Computed values

| Crystal | Space group | System | Theory | E_sol(Cu) [eV] | Enthalpy of dissolution per Cu atom at saturation [eV] | Cu impurity relaxation volume Ω_rel [Å^3] | Heat of solution at saturation minus that from the element [eV] |
|---|---|---|---|---|---|---|---|
| Ti4N3 | Cmmm, no. 65 | Cu at infinite dilution | r²SCAN | 2.62 | 2.65 | -0.4 | 0.02 |
| Co3Fe4V | R-3m, no. 166 | Cu at infinite dilution | r²SCAN | 0.06 | 0.06 | -2.7 | 0.00 |
| Os5B6 | P6_3/mmc, no. 194 | Cu at infinite dilution | r²SCAN | 2.11 | 2.11 | -1.0 | 0.00 |
| W8Ta | I4/mmm, no. 139 | Cu at infinite dilution | r²SCAN | 1.88 | 1.88 | -3.1 | 0.00 |
| NbTaHfLuC4 | P2/m, no. 10 | Cu at infinite dilution | r²SCAN | 2.88 | 2.88 | 9.7 | 0.00 |
| WZr2HfC4 | P6_3mc, no. 186 | Cu at infinite dilution | r²SCAN | 2.73 | 2.73 | 10.8 | 0.00 |
| B2 FeTi | - | Cu at infinite dilution | r²SCAN | 0.33 | 0.62 | 2.9 | 0.29 |
| CoTaB2 | Pnma, no. 62 | Cu at infinite dilution | r²SCAN | 0.68 | 0.68 | 1.3 | 0.00 |